| Crystal | Symmetry | Functional | Remark | Energy of mixing from W2STe3 and W2SSe3 in the P3m1 structure [meV/atom] |
|---|---|---|---|---|
| monoclinic ordered WS0.5Te0.5Se | Cm | HSE06 | doubtful: it includes the strain energy of another functional's geometry | 6.889 |